First-principles data

Task: estimate the HSE06 result for a Fe-on-Zr substitution in m-ZrO₂ (charge +1, spin 5/2, about C1 symmetry, nucleus: Zr with 7 O at 2.04 to 2.29 Å, 3.15 Å from the atom with the most spin) (remark: hardly checked against measurements for such a metal; the isotropic part lacks core polarization).
Answer: anisotropic component (A∥ − A_iso)/2 of the ⁹¹Zr hyperfine tensor -0.52 MHz